| compound | space group | functional | remark | net spin moment [μB/atom] |
|---|---|---|---|---|
| lithium platinum germanide Li2PtGe | F-43m, cubic | DFT (r2SCAN) | - | 0.00 |
| Pd3SnPo | P-6m2, hexagonal | DFT (r2SCAN) | - | 0.00 |
| Nb3O7Cl | Pnma, orthorhombic | DFT (r2SCAN) | - | 0.00 |
| intermetallic Co2NiBe3 | P4/nmm, tetragonal | DFT (r2SCAN) | the magnetic order is undecided | 0.00 |
| ErGeNbO6 | P312, trigonal | DFT (r2SCAN) | 4f moments left out | 0.00 |
| Li2SrSn2Te4 | R-3m | DFT (r2SCAN) | - | 0.00 |
| lithium lead antimonide LiPbSb2 | P4/mmm, tetragonal | r2SCAN+rVV10 | - | 0.00 |
| intermetallic MgZr2Tl | P4/mmm, tetragonal | DFT (r2SCAN) | the magnetic order is undecided | 0.00 |
| cesium tin vanadium oxide CsSnVO4 | P3m1, trigonal | DFT (r2SCAN) | - | 0.00 |
| CuGe2P2 | I4_1/amd, tetragonal | DFT (r2SCAN) | - | 0.00 |
| lead indium chloride PbInCl3 | R3c, rhombohedral | DFT (r2SCAN) | - | 0.00 |
| bismuth copper oxide BiCuO2 | C2/m, monoclinic | DFT-PBEsol | - | 0.00 |